Computed values

We ran transition-state theory on rev-vdW-DF2//r²SCAN+rVV10 on the reaction HfCp(OMe)3 → Hf(C5H5)(OMe)2* + OMe* (HfCp(OMe)3 = (cyclopentadienyl)trimethoxohafnium) at a full inhibitor layer of butanethiol (bound by BuSH → C4H9S* + ½ H2; 5.7 per nm²) on bare Ru(0001) slab (surface cell area 1.57 nm², p = 10 Pa) (remark: not checked against measurements; a structure isn't fully relaxed; from a constrained structure, not a true saddle; the final products' energy is unknown; with estimated vibrations) and found that its log10 of the net rate per site in s⁻¹ at 150 °C, for this reaction in the absence of competing ones is -82.6, its log10 of the net rate per site in s⁻¹ at 250 °C, for this reaction in the absence of competing ones is -67.8 and its log10 of the net rate per site in s⁻¹ at 350 °C, for this reaction in the absence of competing ones is -57.8. When an ordered monolayer of the thiol C12H26S (R-SH → RS* + H*, R = dodecyl, H* on a surface anion) on bare wurtzite ZnO(10-10) (packing density 2.98 molecules/nm², 1 per supercell) is calculated with BEEF-vdW on rev-vdW-DF2 geometries (remark: not checked against measurements), the reaction energy per molecule relative to the uncoated surface and gas-phase molecules (negative = favorable) is -2.44 eV. We ran PBEsol ΔSCF on r²SCAN geometries on a complex of an arsenic substitutional and a gallium substitutional (As_Ge–Ga_Ge) in diamond-cubic germanium (at the measured lattice, charge 0, atom: Ga with 3 Ge at 2.42 Å and 1 As at 2.50 Å, part of the defect) (remark: such values missed their lab check, which had only other elements; one k-point can split like atoms by about 0.3 eV) and found that its Ga 2p XPS chemical shift vs. Ga on the Ge site (q = -1) is 0.47 eV. When one CH4 molecule in amorphous SiOCN containing 11 atomic percent hydrogen (modeled as Si₄₀O₄₀N₁₈C₁₀H₁₄) (lowest-energy site in one cell, centered 2.94 Å from the nearest atom of the pristine glass, shortest H–H contact 2.45 Å) is calculated with PBE0-D3(BJ) on r²SCAN+rVV10 geometries (remark: not checked against measurements; the glass is a bond-switching model), the solution energy E_sol (gas-phase reference, negative = bound) is -0.37 eV. When an isolated neutral Re–Au atom pair (spin-polarized (unrestricted), lowest state found) is calculated with scalar-relativistic r²SCAN, the number of excess majority-spin electrons at a distance of 1 Å is 4, the number of excess majority-spin electrons at a distance of 1.1 Å is 4, the number of excess majority-spin electrons at a distance of 1.2 Å is 2, the number of excess majority-spin electrons at a distance of 1.3 Å is 2, the number of excess majority-spin electrons at a distance of 1.4 Å is 2 and the number of excess majority-spin electrons at a distance of 1.5 Å is 2. When a (112̄0)-cut slab of B4 (wurtzite, P63mc) AlN with 12 cationic layers and vacuum on both sides (adsorbate-free) is calculated with one-shot HSE06 on r²SCAN+rVV10 orbitals and geometries (remark: this method missed its lab check; the k-mesh can miss a band edge), the bulk-referenced ionization potential (average of the two surfaces) is 6.79 eV. We ran ωB97M-V//ωB97X-D3(BJ) on gaseous WOI2⁺ (cation of: diiodooxotungsten) and found that its ground-state 2S + 1 value is 2. We ran r²SCAN on O_i in a-In-Ga-Zn-O (In:Ga:Zn = 1:1:4) (at a site where it rests at charge 0 as a peroxide ion, with O bonded to Zn at 2.09 Å, Zn at 2.48 Å, In at 2.58 Å, and O bonded to Zn at 2.07 Å, In at 2.20 Å, In at 2.23 Å) (remark: a learned potential made the glass; not checked against measurements, and a related check on crystals missed; one site in one model) and found that its transition level (2-/0) above Ev is 0.48 eV. When the reaction Mn(OAc)(g) → Mn(g) + OAc(g) is calculated with PBE0-D3(BJ)//ωB97X-D3(BJ) (remark: not checked against measurements), the bond dissociation energy (BDE) at 0 K is 3.76 eV. We ran ωB97X-D3(BJ) on the abstraction TiCl₄(g) + SiH₃(g) → TiCl₃(g) + SiH₃Cl(g) and found that its r(Ti–Cl) of the reacting bond in the first reactant is 2.16 Å, its Mayer bond order in reactant 1 of the Ti–Cl bond involved in the reaction is 1.20 and its Hirshfeld atomic charge on titanium in reactant 1 is 0.42 e. We ran rev-vdW-DF2//r²SCAN+rVV10 on the etch step (*Ge)(*GeH)(*Si)Si(OH) + H2O(g) + H2O(g) → (*Ge)(*GeH)Si(OH)2 + *SiH + H2O(g) (H2O breaking the Si-Si back bond, with a second H2O as the proton's relay) on (2×1)-reconstructed Si₀.₅Ge₀.₅(100) surface with each dimer atom terminated by one hydrogen atom (silicon atom with starting bonds of 1.66 Å to oxygen, 2.36 Å to silicon and 2.41 and 2.47 Å to germanium, losing the 2.36 Å bond, 1.22 nm² simulation cell) (remark: not checked against measurements; one random arrangement of the alloy) and found that its energy of co-adsorption of both molecules prior to reaction (exothermic negative) is -0.90 eV, its ΔE_rxn with reactants and products at infinite separation is -0.42 eV, its energy of reaction for the most favourable site examined, with reactants and products at infinite separation is -0.48 eV, its reaction energy ΔEr (free reactants to adsorbed products, desorption excluded) is -0.79 eV and its desorption energy E_des of the volatile product is 0.37 eV. We ran HSE06 on r²SCAN geometries on an In atom (bonded to 5 O; 3.88 Å from the defect) at an O vacancy (charge 0; the missing O was bonded to 2 In and 1 Zn; nearest metals In at 1.7 Å, In at 2.0 Å, Zn at 2.6 Å, Ga at 3.4 Å and Ga at 3.7 Å) in amorphous InGaZnO₄ (remark: such values missed their lab check, which had only other elements; a learned potential made the glass; the sign means little, as η is near 1) and found that its QCC C_Q for In-115 is -199 MHz. We ran transition-state theory on r²SCAN+rVV10 on a single Ir atom adsorbed on the Ta(110) surface at a biaxial tensile strain of 3% (remark: not checked against measurements; the program warned about an electronic state) and found that its rate constant k_hop(25 °C) per path, easiest direction is 0.0079 s⁻¹, its rate constant k_hop(100 °C) per path, easiest direction is 5.5 s⁻¹, its rate constant k_hop(250 °C) per path, easiest direction is 9700 s⁻¹ and its rate constant k_hop(400 °C) per path, easiest direction is 610000 s⁻¹. We ran optB88-vdW//rev-vdW-DF2 on Ir(CH₂CHCH₂)₃* dissociation into Ir(CH₂CHCH₂)₂* and CH₂CHCH₂* on Ir(111) (remark: the same calculation in rev-vdW-DF2 missed its lab check; only an estimate, as no saddle converged) and found that its activation barrier relative to the adsorbed reactant is 0.25 eV and its saddle-point energy with respect to the gaseous reactant is -1.16 eV. When the Ti(NH₂)Br₂*-to-Ti(HBr)(NH)Br* step over the N/Ti-terminated TiN(100) facet is calculated with r²SCAN+rVV10//rev-vdW-DF2 (remark: this method puts whole depositions too far uphill), the energy change of the surface reaction, each species adsorbed on its own is 2.53 eV. As measured, Pd2Si (P-62m) has a work function of 5.1 eV (approximate mid-value of reported values). We ran optB88-vdW//rev-vdW-DF2 on a (202̄1)-oriented dipalladium silicide surface [P6̄2m] (outer planes as cut: Si/Pd/Pd/Pd at depths of 0.0/0.1/0.7/1.4 Å) (remark: not checked against measurements; the surface reconstructs far from this termination) and found that its work function is 4.90 eV. When the reaction Si-O + H2O → Si-OH + H-O of one molecule with one Si-O bond in a-ZrSiO₄ (3-bond average, typical sites) is calculated with r²SCAN on r²SCAN+rVV10 geometries (remark: barely checked against measurements; a learned potential made the glass; probably about 0.2 eV too low, to judge by coupled cluster on molecules; the search is unsure in glasses with a metal; at some sites the attacked bond doesn't fully break; at some sites a higher saddle may lie on the way; at some sites the H passes by way of another atom), the barrier height ΔE‡ relative to the infinitely separated molecule and glass is 1.35 eV. When the reaction [CH3O3S]* + Ru(tmm)(CO)3 → [CH3O3S]Ru(tmm)(CO)2* + CO (Ru(tmm)(CO)3 = tricarbonyl(trimethylenemethane)ruthenium) at a full inhibitor layer of methanesulfonic acid (bound by MeSO3H + OH* → CH3SO3* + H2O; 3.4 per nm²) on amorphous SiO₂ with 4.1 OH per 100 Å² of surface (surface cell area 1.45 nm², p = 10 Pa) is calculated with transition-state theory on ωB97M-V//r²SCAN+rVV10 (remark: not checked against measurements; from a constrained structure, not a true saddle; one patch of a glass that a learned potential made; the slab has a lower form; with estimated vibrations), the log10 of the net rate per site in s⁻¹ at 150 °C, for this reaction in the absence of competing ones is -21.0, the log10 of the net rate per site in s⁻¹ at 250 °C, for this reaction in the absence of competing ones is -17.4 and the log10 of the net rate per site in s⁻¹ at 350 °C, for this reaction in the absence of competing ones is -14.8. We ran optB88-vdW//rev-vdW-DF2 on Mo deposition via MoCl₅(g) + 5/6 B₂H₆(g) → Mo(s) + 5/3 BCl₃(g) + 5/2 H₂(g) (remark: this method missed its lab check, putting depositions too far uphill) and found that its reaction energy from total electronic energies is -1.41 eV, its reaction free energy at 200 °C with each gas at 1 bar is -2.94 eV, its reaction free energy at 300 °C with each gas at 1 bar is -3.20 eV and its reaction free energy at 400 °C with each gas at 1 bar is -3.45 eV. We ran r²SCAN+rVV10 on a 5-layer stack of WSe2 in AbA BcB CaC AcA CbC stacking (sites lettered from the bottom, anions in capitals) (remark: not checked against measurements) and found that its VB edge position at Γ relative to E_vac on the upper side is -5.124 eV, its projected weight of the highest-energy valence band state on layer 1 from the bottom is 2 %, its projected weight of the highest-energy valence band state on layer 2 from the bottom is 15 %, its projected weight of the highest-energy valence band state on layer 3 from the bottom is 37 %, its projected weight of the highest-energy valence band state on layer 4 from the bottom is 36 % and its projected weight of the highest-energy valence band state on layer 5 from the bottom is 11 %. We ran HSE06 on vacant O site near the boundary between non-crystalline Al₂O₃ and non-crystalline In₃GaZn₂O₈ (with the Fermi level at the a-In₃GaZn₂O₈ VBM and O₂ molecules as reference state, 2.8 Å into a-In₃GaZn₂O₈ from interface 2, bonds to 1 gallium, 1 indium and 1 zinc) (remark: one site in one model; not converged with the cell's size; not checked against measurements) and found that its formation energy (q = +1) is 1.15 eV. We ran r²SCAN-D4//ωB97X-D3(BJ) on the reaction MoHF₅(g) + e⁻ → MoHF₄⁺(g, rearranged) + F⁻(g) + e⁻ (remark: not checked against measurements; lacks the spin-orbit correction) and found that its minimum energy thermochemically required for the reaction at 0 K is 10.11 eV. When an O atom (bonded to 2 In and 1 Ga at 1.83 to 2.19 Å) in In-Ga-Zn oxide (amorphous, 3:1:1 metal atomic ratio) (melt-quench model no. 4, without defects) is calculated with LAK on r²SCAN geometries (remark: such values missed their lab check; a learned potential made the glass), the ¹⁷O quadrupole coupling constant (C_Q) is 5.14 MHz. We ran r²SCAN-D4//ωB97X-D3(BJ) on gaseous Fe(allyl) (name: (allyl)iron) (remark: not checked against measurements; a ground state's spin is unsure) and found that its vertical IP is 6.83 eV, its adiabatic IE is 6.55 eV, its VEA is 0.82 eV and its adiabatic electron affinity (AEA) is 0.99 eV.